Computed values

formula & space group & case & functional & remark & result \\
\hline
cyclic C(C(CH2)(CH3))CHCHC(CH3)CHCH adsorbed on Ru(10-15) & - & - & detailed balance with unit sticking on optB88-vdW//rev-vdW-DF2 & the same calculation in rev-vdW-DF2 missed its lab check on binding energies & log₁₀ of the desorption rate coefficient in s⁻¹ at 200 °C -20.9; log₁₀ of the desorption rate coefficient in s⁻¹ at 300 °C -13.8; log₁₀ of the desorption rate coefficient in s⁻¹ at 400 °C -8.8 \\
Ge & - & H(Ge) defect, charge state -3, H relaxed off-center, resembling an interstitial–vacancy pair & r2SCAN meta-GGA & rough, as its electronic state depends on the k-points & d(H–Ge) for the nearest Ge atom among the neighbours of H and of its original site 1.55 Å; H–Ge distance for the 2nd to 4th nearest Ge atoms among the neighbors of H and of its initial site 2.56 Å; distance r(H–Ge) to the 5th–7th closest Ge (counting the neighbours of H and those of its starting position) 3.26 Å \\
ZnInGaO4 & R3m, No. 160 & H(O) defect, ordered model, O site with 1 Ga and 3 Zn neighbors, q = +1, defect density 1e20 cm⁻³, without phonon-carrier scattering & PBEsol (partly with r²SCAN force constants) + T-matrix and Boltzmann transport & the same calculation in r2SCAN missed its lab check on dopants that give free carriers; the defect's scattering is probably a little low; the real, disordered material conducts heat much less well & κL (⊥ c, 300 K) 20.8 W/m-K; c-axis lattice thermal conductivity κL at 300 K 16.4 W/m-K \\
adsorbate-free Pt(111) & - & one impact of a neutral 14.3 eV Xe atom, incident angle 45° (0° = normal), undeflected path 1.08 Å from one Pt and 1.87 Å from a second, both in the topmost layer, sample at 0 K, frame with the highest force on the projectile & r²SCAN molecular dynamics & one trajectory, not a mean & force felt by the impacting particle 20.8 eV/Å; instantaneous distance of the projectile from the nearest platinum atom 2.02 Å; height of the topmost host atom minus that of the projectile -1.56 Å; kinetic energy carried by the projectile 5.96 eV \\
W & Im-3m, No. 229 & freestanding NW (wire axis ∥ [111], D = 0.61 nm), 5-atom repeat unit, axial transport at 300 K & PBEsol on rescaled r²SCAN geometries & not checked against measurements & conductance in the ballistic limit 6.12 G₀; area-normalized ballistic conductance 1.65 ×10¹⁵ S/m²; ballistic conductance per unit area normalised by its bulk value 1.73; conductivity normalised by its bulk value at the same constant τ 1.04 \\
low quartz (SiO2) & - & Mg(Si)-V(O), charge +1, spin 1/2, about C1 symmetry, nucleus: O with 2 Si at 1.60 to 1.63 Å, 2.51 Å from the atom with the most spin & r²SCAN on HSE06 geometries & HSE06, which gave the structure, may spread the hole too far & eQV_zz/h at the ¹⁷O nucleus -4.86 MHz; Voronoi spin population of the atom 0.064 electrons \\
bare Mo(110) slab & - & Al atom (in C4H10AlO; bonded to O and C, and to 2 Mo of the surface) of reacted AlMe2(OiPr) (split into C4H10AlO (on Mo) and CH3 (on Mo)), at a coverage of 0.89/nm² & RPBE ΔSCF on r²SCAN+rVV10 geometries & not checked against measurements; other products may be lower & core-level Al 2p3/2 binding-energy shift (relative to Al bonded to O and 2 C in gaseous AlMe2(OiPr), after adding the adsorbate-free surface's work function) -2.30 eV \\
the first transition state in the aqueous cleavage of the Si-N bond of Si(OSi(OH)3)(OH)2-NHSiH3 (a cluster model of nitride with silica on it) by F⁻ & - & 3 further explicit waters, etchant at 1 mol/L, associative path; at this point: Si-F forms & ωB97M-V/SMD//B3LYP-D4 & - & Si-N WBO (bond to leaving group) 0.76; IAO-derived charge of the silicon center 1.87 e; intrinsic atomic orbital (IAO) charge of the departing nitrogen -1.19 e; Wiberg index of the developing Si···F bond 0.21 \\